Calculated properties

Formula	Case	Functional	Remark	Result
bare W(110)	C atom (in C8H22MoN4; bonded to 3 H and N; one of 5 alike) of reacted Mo(NMe2)4 (split into C8H22MoN4 (on W) and 2 × H (on W)), coverage 0.88 per nm²	r²SCAN+rVV10	other products may be lower	smallest bonded C–H distance 1.09 Å; longest C-H bond distance 1.10 Å; bond distance R(C–N) 1.48 Å; height z (z = 0 at the top heavy atom of the adsorbate-free surface) 3.1 Å
clean C54 TiSi2(001) surface	C atom (bonded to 3 H and Si, and to Ti of the surface; one of 2 alike) of intact adsorbed SiMe3(NHSiMe3), surface coverage 0.64 nm⁻²	r²SCAN+rVV10	the thin slab distorts; the surface is metastable, as it has a lower form; a bond of the surface opens	smallest bonded C–H distance 1.09 Å; longest C-H bond distance 1.10 Å; bond distance R(C–Si) 1.89 Å; r(C_ads–Ti_surf) 2.55 Å; height z (z = 0 at the top heavy atom of the adsorbate-free surface) 2.6 Å
amorphous HfO2 with 6.7 OH per nm²	C atom (bonded to 3 H and N; one of 8 alike) of intact adsorbed Sn(NMe2)4, coverage 0.84 per nm²	r²SCAN+rVV10	one small patch, and a learned potential made the glass; at best metastable, as a reacted form is lower; a bond of the surface opens	smallest bonded C–H distance 1.09 Å; longest C-H bond distance 1.10 Å; bond distance R(C–N) 1.44 Å; height z (z = 0 at the top heavy atom of the adsorbate-free surface) 4.0 Å
bare Mo(110) surface	C atom (bonded to 3 H and Al, and to Mo of the surface) of intact adsorbed AlMe2(OiPr), surface coverage 0.89 nm⁻²	r²SCAN+rVV10	at best metastable, as a reacted form is lower	smallest bonded C–H distance 1.09 Å; longest C-H bond distance 1.12 Å; bond distance R(C–Al) 2.08 Å; r(C_ads–Mo_surf) 2.42 Å; height z (z = 0 at the top heavy atom of the adsorbate-free surface) 2.6 Å
(101) face of alpha-cristobalite SiO2 carrying 4.9 hydroxyls per square nanometre as single silanols	C atom (in CH3AlCl; bonded to 3 H and Al) of the adsorbed product of the step O-H* + AlMe2Cl → O-AlMeCl* + CH4, surface coverage 0.61 nm⁻²	r²SCAN+rVV10	the product may have lower forms	smallest bonded C–H distance 1.09 Å; longest C-H bond distance 1.10 Å; bond distance R(C–Al) 1.94 Å; height z (z = 0 at the top heavy atom of the adsorbate-free surface) 2.0 Å
Ru(0001) with a quarter monolayer of atomic oxygen adsorbed at hcp hollows in a (2×2) arrangement	C atom (bonded to 3 H and N; one of 8 alike) of intact adsorbed Hf(NMe2)4, surface coverage 0.99 nm⁻²	r²SCAN+rVV10	-	smallest bonded C–H distance 1.09 Å; longest C-H bond distance 1.10 Å; bond distance R(C–N) 1.45 Å; height z (z = 0 at the top heavy atom of the adsorbate-free surface) 2.2 Å
clean α-Al2O3(0001)	C atom (in CH3; bonded to 3 H, and to Al of the surface; one of 2 alike) of reacted AlMe3 (split into CH3Al (on O) and 2 × CH3 (on Al)), surface coverage 0.73 nm⁻²	r²SCAN+rVV10	other products may be lower	smallest bonded C–H distance 1.09 Å; longest C-H bond distance 1.10 Å; r(C_ads–Al_surf) 1.95 Å; height z (z = 0 at the top heavy atom of the adsorbate-free surface) 2.5 Å
amorphous InGaZnO4 with 6.9 OH per nm²	C atom (bonded to 3 H and Ga; one of 3 alike) of intact adsorbed GaMe3, coverage 0.86 per nm²	r²SCAN+rVV10	one small patch, and a learned potential made the glass; the surface is metastable, as it has a lower form; at best metastable, as a reacted form is lower	smallest bonded C–H distance 1.09 Å; longest C-H bond distance 1.10 Å; bond distance R(C–Ga) 1.99 Å; height z (z = 0 at the top heavy atom of the adsorbate-free surface) 1.1 Å